Calculated properties

Formula & Space group & System & Theory & Remark & Result \\
\hline
Ag$_{2}$HfO$_{6}$S & No. 146 & - & HSE06 & - & mean atomic volume 12 A^3/atom \\
Al$_{6}$BN$_{8}$Sc & No. 156 & - & PET-OMat-S (machine-learned potential) & - & lowest Γ-point phonon frequency excluding acoustic modes (imaginary reported as negative) 61.83 1/cm \\
BaSrGa2F10 & Imm2 & - & r2SCAN & doubtful & mass density 4.192 g/cm3; nearest-neighbor distance averaged over all atoms 2.020 angstrom; lattice parameter a 4.980 angstrom; cell length b 14.98 angstrom \\
Al$_{5}$GaPd$_{3}$Ru$_{3}$ & No. 35 & - & MS-PBEl & - & density of states within about 0.4 eV of the Fermi energy 0.225 states/eV per atom \\
GaGdPd & No. 189 & - & MACE-MPA-0 (machine-learned potential) & - & mean atomic volume 21 A^3/atom \\
Pd3RhNi & Cm & - & PBEsol & - & net magnetic moment μ 0.5 μ_B/atom \\
C$_{2}$H$_{6}$N$_{4}$Se$_{2}$ & No. 14 & - & HSE06+D3 & - & lattice parameter a 6.310 angstrom; cell length b 4.755 angstrom; length of lattice vector c 11.99 angstrom; mass density 2.525 g/cm3; nearest-neighbor distance averaged over all atoms 1.181 angstrom; ∠(a, c) of the conventional cell 116.8 degrees \\
GeMgN$_{4}$Sc$_{2}$ & No. 121 & uniaxial [100] strain of -0.5% & MACE-MPA-0 (machine-learned potential) & - & mean atomic volume 14 A^3/atom \\
AlGaPSb & No. 26 & - & PET-OMat-S (machine-learned potential) & - & shear modulus (VRH average) 34.93 GPa; E$_{Hill}$ 87.53 GPa; Voigt-Reuss-Hill Poisson ratio ν$_{VRH}$ 0.253; empirically estimated Vickers hardness 5.274 GPa; polycrystalline longitudinal sound velocity 5.069 km/s; transverse acoustic velocity v$_{T}$ in polycrystalline form 2.915 km/s \\
Sc$_{5}$TiZn$_{6}$ & No. 71 & - & MACE-MPA-0 (machine-learned potential) & - & mean atomic volume 18 A^3/atom \\
Ni$_{3}$Zn & No. 139 & - & PET-OMat-S (machine-learned potential) & - & mean atomic volume 11 A^3/atom \\
Cl$_{2}$I$_{2}$K$_{2}$Mg & No. 139 & 1 GPa & GW (G0W0 from PBEsol) & - & calculated electronic band gap 6.1 eV \\